Task: estimate the DFT-r2SCAN result for trigonal SnPdF6 (P-31c, #163).
Answer: root-mean-square displacement of Pd along one axis at 298 K 0.090 Å, root-mean-square displacement of Sn along one axis at 298 K 0.084 Å and root-mean-square displacement of F along one axis at 298 K 0.122 Å

Q: What does r²SCAN + SOC give for p-type conduction in TlSe-type In0.5Ga0.5Se (remark: The undoped crystal's own electrons and holes change the coefficient by 10 μV/K or more up to 10²⁰ per cm³ at 300 K, up to 10²⁰ at 600 K and up to 10²⁰ at 900 K, and the second set's often at heavier doping and lower temperature too. Those values hang on the overlap, and on giving electrons and holes the same relaxation time. r2SCAN can close a real gap. HSE06 gives these bands a gap of 0.10 eV)?
A: The Seebeck coefficient at 900 K and a carrier concentration of 1e+18 cm⁻³ is 3 μV K⁻¹, the Seebeck coefficient at 900 K and a carrier concentration of 1e+19 cm⁻³ is 11 μV K⁻¹, the Seebeck coefficient at 900 K and a carrier concentration of 1e+20 cm⁻³ is 73 μV K⁻¹ and the Seebeck coefficient at 900 K and a carrier concentration of 1e+21 cm⁻³ is 61 μV K⁻¹.

Q: What does DFT-r2SCAN give for tetragonal Cs3TaO8 (I-42m, #121)?
A: The static εr is 8.

Task: estimate the r²SCAN + SOC result for electrons in BaZr(PO4)2 (P-3m1).
Answer: (S²σ/τ)_max at T = 300 K 4.5 ×10¹⁰ W/(m K² s), (S²σ/τ)_max at T = 600 K 11 ×10¹⁰ W/(m K² s) and (S²σ/τ)_max at T = 900 K 18 ×10¹⁰ W/(m K² s)

Task: estimate the DFT-r2SCAN result for trigonal Ag3O (P-31m, #162).
Answer: root-mean-square displacement of Ag along one axis at 298 K 0.105 Å and root-mean-square displacement of O along one axis at 298 K 0.108 Å

Q: What does DFT-r2SCAN give for rhombohedral KSn4P3O12 (R3c, #161)?
A: The electron polaron coupling constant α is 3.55, the polaronic binding energy of a conduction electron is 197 meV, the effective mass of the electron polaron is 4.0 m_0, the Frohlich coupling strength for holes is 5.09, the stabilisation energy of the hole polaron is 288 meV and the mean polar LO phonon energy is 53 meV.

Q: What does r²SCAN + SOC give for electrons in SrP2 (P21/c) (remark: The undoped crystal's own electrons and holes change the coefficient by 10 μV/K or more up to 10¹⁸ per cm³ at 900 K, and the second set's often at heavier doping and lower temperature too. Those values hang on the gap, and on giving electrons and holes the same relaxation time. r2SCAN usually makes a gap too narrow. HSE06 gives these bands a gap of 1.44 eV)?
A: The Seebeck coefficient at 300 K and a carrier concentration of 1e+18 cm⁻³ is -436 μV K⁻¹, the Seebeck coefficient at 300 K and a carrier concentration of 1e+19 cm⁻³ is -242 μV K⁻¹, the Seebeck coefficient at 300 K and a carrier concentration of 1e+20 cm⁻³ is -90 μV K⁻¹ and the Seebeck coefficient at 300 K and a carrier concentration of 1e+21 cm⁻³ is -50 μV K⁻¹.

Task: estimate the r²SCAN + SOC result for tetragonal MoAl2O6 (P4_2/mnm, #136) (remark: The undoped crystal's own electrons and holes change the coefficient by 10 μV/K or more up to 10¹⁸ per cm³ at 900 K, and the second set's often at heavier doping and lower temperature too. Those values hang on the gap, and on giving electrons and holes the same relaxation time. r2SCAN usually makes a gap too narrow. HSE06 gives these bands a gap of 2.21 eV).
Answer: Sa (undoped, 600 K) 242 μV K⁻¹, Sa (undoped, 900 K) 234 μV K⁻¹, Seebeck coefficient Sc of the undoped material at 600 K -662 μV K⁻¹ and Seebeck coefficient Sc of the undoped material at 900 K -452 μV K⁻¹